Calculated properties

cassiterite (SnO2), aluminum substitutional on tin next to a tantalum substitutional on tin, charge +1, spin 1/2, about Cs symmetry, nucleus: Sn with 6 O at 2.07 to 2.08 Å, 4.6 Å from the atom with the most spin by PBEsol on HSE06 geometries => net spin on the atom (in its Voronoi cell) -0.001 electrons
the reaction Ni(tmeda)Cl2* + AlCl3* → Ni(tmeda)Cl* + AlCl4* on Al-terminated Ni2Al3(10-11), tmeda: tetramethylethylenediamine by harmonic transition-state theory on optB88-vdW//rev-vdW-DF2 (remark: the same calculation in rev-vdW-DF2 missed its lab check on barriers; the path may rise further; a much lower path may exist; only an estimate, as no saddle converged) => log10 of the forward rate constant in s⁻¹ (200 °C, per site at unit coverages) -5.7, log10 of the forward rate constant in s⁻¹ (300 °C, per site at unit coverages) -2.7, log10 of the forward rate constant in s⁻¹ (400 °C, per site at unit coverages) -0.6, log10 of the backward rate constant in s⁻¹ (300 °C, per site at unit coverages) -0.8
InF3(01-12) surface, ligand transfer F* + SOCl2 → Cl* + SOFCl, which hands Cl to a top In atom (originally bonded to 6 F), surface unit cell of 1.17 nm² by r²SCAN+rVV10 => zero-point correction to the activation barrier (from the adsorbed state) -0.03 eV, zero-point correction to the transition-state energy (relative to the separated reactants) 0.00 eV, zero-point correction to the adsorption energy before reaction 0.03 eV, zero-point correction to the reaction energy (from the separated reactants to the separated products) 0.01 eV
dissociation of adsorbed N2H4 to adsorbed NH2NH and H on Ir(111) with 3.1 preadsorbed acetylacetonate ligands per nm², 1.61 nm² cell, acac: acetylacetonate by harmonic transition-state theory on optB88-vdW//rev-vdW-DF2 (remark: the same calculation in rev-vdW-DF2 missed its lab check on clean surfaces' barriers; the layer has a lower arrangement that the search missed; the barrier may be too high, as the path starts above the reactants' lowest state; the search may have missed a lower arrangement of the layer; any barrier to entering the layer is left out) => log10 of the reaction probability per collision from the gas (300 °C, if the layer doesn't block it) -0.5